Computed values

With r2SCAN molecular dynamics, we obtain for the recoil ejection of NH3 from the surface of clean TiN(100) surface after addition of 8.4 H/nm² (NH3 launched as a whole along the outward normal, its N having 1 bond to surface Ti and lying 0.65 Å below the outermost atom, 0.71 nm² surface cell, T = 0 K) (remark: not checked against measurements; may be off, as the trajectory didn't conserve energy well) an outward kinetic energy left to the NH3 once it has escaped (estimated after a recoil of 1.492 eV) of 0.02 eV.